Computed values

TlPu2F8 (C2/m, no. 12); r2SCAN+U; electrons per atom (filled shells, Tl 6s): 1.9; band centre from the Fermi level (filled shells, Tl 6s): -3.62 eV; electrons per atom (filled shells, Tl 6p): 0.3; band centre from the Fermi level (filled shells, Tl 6p): -5.52 eV; electrons per atom (filled shells, Pu 6d): 1.0; band centre from the Fermi level (filled shells, Pu 6d): -6.17 eV